With r2SCAN+rVV10, we obtain for Hf0.5Zr0.5O2:Y (18.8 cat%) in the monoclinic P21/c phase with compensating V_O on 4.69% of sites (cell and ions relaxed to zero stress, single Hf13Zr13Y6O61 SQS cell) an effective coordination number of O of 3.3 and a mean bond length of O of 2.144 Å. Calculations on thermal ALD of Ir on Ir(111) from IrCl3, then Si2H6 (doses: 10 Pa for 2 s then 100 Pa for 10 s, with 5 s purges) with a mean-field microkinetic model on rev-vdW-DF2 (worse than guessing on published processes) (remark: this model missed its lab check; some by-products' volatility is assumed; by-products leave only because the model's crowding weakens their binding; self-limited growth; growth may be false, as a reactant would probably just condense) yield a net Ir growth per cycle (200 °C) of 17 atoms/nm². With HSE06 on r2SCAN geometries, we obtain for an In atom (bonded to 5 O; 3.98 Å from the defect) at an O vacancy (charge 0; the missing O was bonded to 3 In; nearest metals In at 1.9 Å, In at 2.5 Å, In at 2.5 Å, In at 3.1 Å and In at 3.3 Å) in amorphous In-Zn oxide (In:Zn = 5:1) (remark: such values missed their lab check, which had only other elements; a learned potential made the glass; it may ionize in a larger cell) a quadrupole coupling C_Q of ¹¹⁵In of 123 MHz. Calculations on the fcc Cu(111) / D022 Al3V(112) junction (sequence from the lowest layer up, 19:4 near-coincidence of surface cells, strains within 2%, 23° rotation between one crystal's close-packed rows and the next's) with RPBE (remark: the same calculation in r2SCAN missed its lab check; an idealized interface) yield a work of adhesion (between the lower Cu and the upper Al3V) of 2.10 J/m². Calculations on C at the [1-210](10-13) STGB in hcp Ru (tilt axis [1-210], boundary plane (10-13)) (0.67 nm² per solute atom) with PBEsol (remark: only its sign in r2SCAN was checked against measurements) yield a Rice-Wang change in the work of separation per solute atom (negative if embrittling) (solute at its most stable site on either fracture surface) of -0.27 eV. Calculations on an In atom (bonded to 6 O; 3.83 Å from the defect) at interstitial H (charge -1; as a hydroxyl; nearest metals In at 2.3 Å, Zn at 2.4 Å, In at 2.5 Å, Zn at 2.5 Å and In at 2.7 Å) in amorphous In-Ga-Zn oxide (In:Ga:Zn = 4:1:1) with LAK on r2SCAN geometries (remark: such values missed their lab check, which had only other elements; a learned potential made the glass; it may ionize in a larger cell; metals trap two of the electrons, and in HSE06 such forms are almost never as stable as charge +1; the sign means little, as η is near 1) yield a quadrupole coupling C_Q of ¹¹⁵In of -117 MHz. Calculations on polar orthorhombic (Pca21) HfO2 ((011) film at -3% biaxial strain, uniform polarization reversal with the polar and spacer layers swapping roles) with HSE06 on r2SCAN+rVV10 geometries (remark: not checked against measurements) yield a switching barrier of 55.1 meV per formula unit. Calculations on an O atom (bonded to 3 In; 3.11 Å from the defect) at an O vacancy holding two H (charge 0; as two H on metals; the missing O was bonded to 2 In and 1 Ga; nearest metals Ga at 1.9 Å, In at 2.1 Å, In at 2.2 Å, Ga at 3.6 Å and In at 3.7 Å) in amorphous In-Ga oxide (In:Ga = 1:1) with r2SCAN (remark: not checked against measurements; a learned potential made the glass; with the core hole its sign may differ) yield an initial-state O 1s binding-energy shift (relative to its element's mean in the defect-free film) of 0.10 eV and an initial-state O 1s binding-energy shift (relative to the same atom without the defect) of 0.07 eV. Calculations on the gas-phase dissociative ionization e⁻ + In(C5Me5)Me2 → InMe2 + C5Me5⁺ + 2 e⁻ with PBE0-D3(BJ)//ωB97X-D3(BJ) (remark: not checked against measurements) yield a thermochemical threshold energy at 0 K of 8.88 eV. Calculations on gaseous Ni(O2CH)2 (name: bis(formato)nickel) with PBE0-D3(BJ)//ωB97X-D3(BJ) (remark: not checked against measurements) yield an anion vertical detachment energy of 2.20 eV. Calculations on SiH4 on the unpassivated (10-10) face of wurtzite ZnO (coverage 0.75 per nm², reacted: split into SiH3 (on O) and H (on Zn), 1 Si-H bond opened) with RPBE-D3//r2SCAN+rVV10 (remark: not checked against measurements; other products may be lower) yield a reactive adsorption energy from the gas (negative if exothermic) of -1.57 eV. Calculations on substitutional Sn on the Ag site at the (111) intrinsic stacking fault in Ag in Fm-3m, #225 with RPBE on rescaled r2SCAN geometries (VASP) (remark: not checked against measurements) yield a segregation energy (on the site nearest the fault plane, negative if bound) of -0.022 eV.